Calculated properties

r2SCAN predicts that IrRh2Co5 in #139 has a calculated band gap of 0.0 eV.
r2SCAN gives a neutral Cu vacancy (site 1 of 7) in AuCu14Zn in Amm2 (48-atom cell, from the pure elements) an energy of formation of 1.2 eV.
SG4 predicts that TaTi2Si3 in #10 has a DOS within ~0.4 eV of EF of 0.587 states/eV per atom.
PBEsol predicts that a CuAl2-type iron digermanide(100) slab (5.8 Å film) (remark: doubtful) has a DOS within ~0.2 eV of EF of 0.641 states/eV per atom and a spin polarization near the Fermi level of -14.79 %.
MACE-MPA-0 (machine-learned potential) gives Er substituting for In in InGa5P3As3 in P3m1 (1-in-4 replacement) a substitutional energy of -0.9 eV.
HSE06 gives a neutral H interstitial in La3GaO in P4/mmm (25-atom cell) a DOS within ~0.4 eV of EF of 0.665 states/eV per atom.
HSE06 predicts that a SrRhGe3(100) slab in #107 (4.4 Å film) (remark: doubtful: it includes the strain energy of another functional's geometry) has a surface energy of 0.9 J m-2.
r²SCAN+SOC gives TaCrAlC in #186 (remark: doubtful: the cells may be in different spin or electronic states, so their differences needn't come from the stated change) a DOS within ~0.2 eV of EF of 0.502 states/eV per atom.
PBEsol predicts that a neutral vacant Se site (VSe) (site 6 of 6) in Hf3ZrS2Se6 in #156 (36-atom cell, from the pure elements) (remark: doubtful: it includes the strain energy of another functional's geometry) has an energy of formation of 2.8 eV.
HSE06+D3 predicts that In7GaSe5S3 in #156 has a calculated largest gap near EF of 1.202 eV and a calculated occupied-unoccupied gap of 1.202 eV.
PBEsol gives Pd substituting for Ag in AgCuAu2Sn2 in C2/m (1 in 6) a DOS within ~0.4 eV of EF of 0.322 states/eV per atom.
LDA predicts that a La3PAs2(001) slab in #71 (6.4 Å film) (remark: doubtful: it includes the strain energy of another functional's geometry) has a surface energy of 1.3 J m-2.